Simulation summary

crystal, space group, theory, result
Cs3NaCr2Cl9, P-3m1, r2SCAN+U+rVV10, effective mass of conduction electrons within the a–b plane 0.68 m0; effective electron mass in the c direction 1.1 m0
ZnMn11O16, C222, r2SCAN+U, mean atoms-in-molecules (AIM) charge on Zn 1.34 e; mean atoms-in-molecules (AIM) charge on Mn 1.73 e; mean atoms-in-molecules (AIM) charge on O -1.27 e